{"formula": "InSbSiSe5", "sg": "No. 2", "xc": "r²SCAN+rVV10", "volume [Å³ per atom]": 27.3}
{"formula": "LaMnGa", "sg": "No. 129", "xc": "r2SCAN meta-GGA", "largest atomic moment [μB]": 3.96, "magnetisation [T]": 0.00, "size of the spin polarisation at Fermi level [%]": 0.00, "lead of parallel spins over the best other order [meV per magnetic atom]": -87}
{"formula": "NiO", "sg": "P63/mmc", "experiment": "NiO (rock salt, Fm-3m): ordered moment 2 μB (for Ni)", "xc": "r²SCAN+U+rVV10", "largest atomic moment [μB]": 1.64, "magnetisation [T]": 0.00, "lead of parallel spins over the best other order [meV per magnetic atom]": -88.9}
{"formula": "Ta3Ni2Ga", "sg": "No. 12", "xc": "r2SCAN meta-GGA", "volume [Å³ per atom]": 14.5}
{"formula": "CuHgF8", "sg": "No. 2", "xc": "HSE06 hybrid DFT", "calculated least direct gap [eV]": 1.88}
{"formula": "Ca4P2Se", "sg": "Pnma", "xc": "r2SCAN meta-GGA", "density [g/cm³]": 2.73, "energy above competing phases [meV/atom]": 19, "cohesive energy [eV/atom]": 4.12}
{"formula": "OsO3", "sg": "No. 14", "xc": "r²SCAN+rVV10", "density [g/cm³]": 8.92, "cohesive energy [eV/atom]": 5.28, "states at Fermi level [per eV per atom]": 0.425}
{"formula": "Ba2NiGe2P5", "sg": "No. 129", "xc": "r2SCAN meta-GGA", "volume [Å³ per atom]": 22.1}
{"formula": "CdSiN2", "sg": "No. 33", "xc": "HSE06 hybrid DFT", "formation energy [eV per atom]": -0.61}
{"formula": "wurtzite ZnSe", "sg": "No. 186", "experiment": "ZnSe (F-43m): formation enthalpy -163.2 kJ/mol (298 K)", "xc": "HSE06 hybrid DFT", "formation energy [eV per atom]": -0.87}
{"formula": "SrLa2Al2SiO9", "sg": "No. 139", "xc": "HSE06 hybrid DFT", "calculated least direct gap [eV]": 5.38, "density [g/cm³]": 6.24, "energy above competing phases [meV/atom]": 83}
{"formula": "Co3In4Ga3", "sg": "No. 229", "case": "double counting: fixed, bands: pbesol, kelvin: 600", "xc": "PBEsol+DMFT at 600 K with a fixed double counting", "magnetic ions' share of the states at the poorer edge of the gap by DMFT, taken as 0 if there is no gap or a wide band sets it [%]": 0.00}
{"formula": "HfTiMn3Al", "sg": "No. 160", "xc": "r2SCAN meta-GGA", "shear modulus [GPa]": 84, "Young's modulus [GPa]": 187}
{"formula": "Y2Mn2O5", "sg": "No. 58", "xc": "r²SCAN+U", "net magnetic moment [μB per atom]": 0.00}
{"formula": "ZnMn6O7 (10-10)", "sg": "No. 146", "xc": "r²SCAN+U", "surface energy [J/m²]": 1.33}
{"formula": "BiNbSbSe6", "sg": "No. 2", "xc": "r2SCAN meta-GGA", "formation energy [eV per atom]": -0.52}
{"formula": "BaB6", "sg": "Pm-3m", "xc": "HSE06 hybrid DFT", "calculated least direct gap [eV]": 0.39}
{"formula": "YPSe3", "sg": "No. 14", "xc": "r²SCAN+rVV10", "formation energy [eV per atom]": -1.11}
{"formula": "Ru3IrO8", "sg": "No. 71", "xc": "r2SCAN meta-GGA", "density [g/cm³]": 8.22, "energy above competing phases [meV/atom]": 0, "cohesive energy [eV/atom]": 5.20, "states at Fermi level [per eV per atom]": 0.39}
{"formula": "FeNi5Ge2 (102)", "sg": "No. 141", "xc": "r2SCAN meta-GGA", "surface energy [J/m²]": 1.49}
{"formula": "FeSnSe3", "sg": "No. 11", "xc": "r²SCAN+rVV10", "largest atomic moment [μB]": 3.24, "magnetisation [T]": 0.00, "size of the spin polarisation at Fermi level [%]": 0.00, "lead of parallel spins over the best other order [meV per magnetic atom]": -111}
{"formula": "Ti4CO2", "sg": "No. 15", "xc": "r²SCAN+rVV10", "formation energy [eV per atom]": -1.96}
{"formula": "Cs2Cu3SbF11", "sg": "No. 8", "xc": "r²SCAN+U", "volume [Å³ per atom]": 16.7}
{"formula": "Hf2ZrO6", "sg": "No. 136", "xc": "a learned potential, at 300 K with vibrations, on a structure that the potential relaxed and DFT didn't", "volume at 300 K with vibrations by a learned potential [Å³ per atom]": 12.64}